First-principles data

r²SCAN+rVV10//rev-vdW-DF2 run on the reaction Ti(CH3)F3* + H* → TiF3* + CH4* on Al-terminated γ-TiAl(110) (remark: the same calculation in rev-vdW-DF2 missed its lab check; a much lower path may exist; the slab's lower magnetic state isn't used) finished: reaction barrier referenced to the separately adsorbed reactants = 1.45 eV
RPBE//rev-vdW-DF2 run on the reaction CH2CHCHCH* + O* → CH2CHCCH* + OH* on Ru(10-15) finished: reaction barrier referenced to the separately adsorbed reactants = 1.71 eV
rev-vdW-DF2 run on conversion of Ta(NH)Br₃* + H* to Ta(NH)Br₂* + HBr* on the N termination of ε-TaN(10-11) (remark: this method missed its lab check; the path may rise further; only an estimate, as no saddle converged) finished: reaction barrier referenced to the separately adsorbed reactants = 4.69 eV
optB88-vdW//rev-vdW-DF2 run on WOF₄* + Si* -> WOF₃* + SiF* step on the Si-terminated tetragonal WSi₂(112) slab (remark: the same calculation in rev-vdW-DF2 missed its lab check) finished: reaction barrier referenced to the separately adsorbed reactants = 0.36 eV
RPBE//rev-vdW-DF2 run on reaction of adsorbed H₂ with adsorbed Cl to give adsorbed HCl and adsorbed H on Rh(111) pre-covered with 4.0 Cl atoms per nm², supercell area of 1.01 nm² (remark: a stray imaginary mode, so a lower structure may lie near; DFT didn't follow the whole path; the top lies below the separated reactants or products) finished: reaction barrier referenced to the separately adsorbed reactants = 0.20 eV
rev-vdW-DF2 run on reaction Mo(CH₂CHCHCH₂)₂* + O* → Mo(CH₂CHCHCH₂)(CH₂CHCCH₂)* + OH* on the Mo(110) surface (remark: this method missed its lab check; the barrier may be far too high, as the path may not begin at the reactant's lowest pose) finished: reaction barrier referenced to the separately adsorbed reactants = 1.69 eV
r²SCAN+rVV10//rev-vdW-DF2 run on reaction of adsorbed cyclo[CCH₂CH₂CHCHCH₂CH₂CH] with adsorbed O to adsorbed cyclo[CCH₂CH₂CCHCH₂CH₂CH] and OH on Ir(211) (remark: the same calculation in rev-vdW-DF2 missed its lab check) finished: reaction barrier referenced to the separately adsorbed reactants = 1.86 eV
optB88-vdW//rev-vdW-DF2 run on Langmuir–Hinshelwood step SiF* + H* → HF* + Si* on Si-terminated tetragonal MoSi₂(112) (remark: the same calculation in rev-vdW-DF2 missed its lab check; the surface itself rearranges) finished: reaction barrier referenced to the separately adsorbed reactants = 1.96 eV
r²SCAN+rVV10//rev-vdW-DF2 run on *Al(N(CH₃)₂)3 + *ScI₃ → *Al(N(CH₃)₂)3I + *ScI₂ step over the Al–Sc-terminated Al₃Sc (111) facet (remark: the same calculation in rev-vdW-DF2 missed its lab check) finished: reaction barrier referenced to the separately adsorbed reactants = 1.25 eV
r²SCAN+rVV10//rev-vdW-DF2 run on the reaction cyclo[C(CHCH3)CHCHCHCH]* + O* → cyclo[C(CHCH2)CHCHCHCH]* + OH* on Co(0001) (remark: the same calculation in rev-vdW-DF2 missed its lab check) finished: reaction barrier referenced to the separately adsorbed reactants = 0.62 eV
optB88-vdW//rev-vdW-DF2 run on reaction NH₂* + O* → NH* + OH* on Si-terminated NbSi₂(10-12) (remark: the same calculation in rev-vdW-DF2 missed its lab check; the surface itself rearranges; the barrier may be too low, as DFT didn't follow the whole path) finished: reaction barrier referenced to the separately adsorbed reactants = 1.29 eV
RPBE//rev-vdW-DF2 run on the reaction CH3C(N)NC(CH2)CHO* + O* → CH3C(N)NC(CH2)CO* + OH* on Cu(111) finished: reaction barrier referenced to the separately adsorbed reactants = 0.88 eV
rev-vdW-DF2 run on reaction Si3H8* + Cl* → SiH3SiH2SiH2* + HCl* on Sc/Si-terminated ScSi(010) (axes c < a < b) (remark: this method missed its lab check; the program warned about an electronic state; freeing the products takes more than this barrier; only an estimate, as no saddle converged; a reactant or product has no intact minimum) finished: reaction barrier referenced to the separately adsorbed reactants = 2.16 eV
r²SCAN+rVV10//rev-vdW-DF2 run on *RhH(CO)₂ + *H → *Rh(CO)₂ + *H₂ on the mixed Al/Rh-terminated RhAl(110) surface (remark: the same calculation in rev-vdW-DF2 missed its lab check) finished: reaction barrier referenced to the separately adsorbed reactants = 2.26 eV
optB88-vdW//rev-vdW-DF2 run on reaction CH₂CC* + O* → CHCC* + OH* on the W(110) surface (remark: the same calculation in rev-vdW-DF2 missed its lab check) finished: reaction barrier referenced to the separately adsorbed reactants = 1.76 eV
optB88-vdW//rev-vdW-DF2 run on the reaction MoI4* + Si* → MoI3* + SiI* on Si-terminated Mo5Si3(110) (remark: the same calculation in rev-vdW-DF2 missed its lab check) finished: reaction barrier referenced to the separately adsorbed reactants = 0.44 eV
RPBE//rev-vdW-DF2 run on reaction RuCl₂* + H* → RuCl* + HCl* on Al-terminated RuAl(100) (remark: only an estimate, as no saddle converged) finished: reaction barrier referenced to the separately adsorbed reactants = 1.42 eV
r²SCAN+rVV10//rev-vdW-DF2 run on reaction Ti(N(CH3)2)2* + H* → Ti(N(CH3)2)* + HN(CH3)2* on Si/Ti-terminated C54-TiSi2(131) (axes a < b < c) (remark: the same calculation in rev-vdW-DF2 missed its lab check; the saddle has no imaginary mode on a rigid slab; the surface itself rearranges; the saddle is only one stage's, and another may be higher; DFT didn't follow the whole path) finished: reaction barrier referenced to the separately adsorbed reactants = 1.29 eV
r²SCAN+rVV10//rev-vdW-DF2 run on *MoO(NH)Cl₂ + *H → *MoO(NH)Cl + *HCl over Mo/N-terminated β-phase Mo₂N(001) (remark: the same calculation in rev-vdW-DF2 missed its lab check; the program warned about an electronic state; only an estimate, as no saddle converged) finished: reaction barrier referenced to the separately adsorbed reactants = 2.47 eV
r²SCAN+rVV10//rev-vdW-DF2 run on the reaction Ni(Me-amd)2* + H* → Ni(Me-amd)* + HMe-amd* on Al/Ni-terminated NiAl(110), HMe-amd: N,N'-dimethylacetamidine, Me-amd: N,N'-dimethylacetamidinate (remark: the same calculation in rev-vdW-DF2 missed its lab check; the saddle is only one stage's, and another may be higher; DFT didn't follow the whole path) finished: reaction barrier referenced to the separately adsorbed reactants = 1.25 eV
rev-vdW-DF2 run on reaction CuI* + Al* → AlI* + Cu* on Al-terminated θ-CuAl2(001) (remark: this method missed its lab check; the saddle is only one stage's, and another may be higher; a lower minimum lies just before the saddle; DFT didn't follow the whole path; the top lies below the separated reactants or products) finished: reaction barrier referenced to the separately adsorbed reactants = 0.30 eV
optB88-vdW//rev-vdW-DF2 run on reaction Ti(NH2)CpCl2* + H* → Ti(NH2)CpCl* + HCl* on N/Ti-terminated TiN(100) (remark: the same calculation in rev-vdW-DF2 missed its lab check; only an estimate, as no saddle converged; a reactant or product has no intact minimum) finished: reaction barrier referenced to the separately adsorbed reactants = 2.70 eV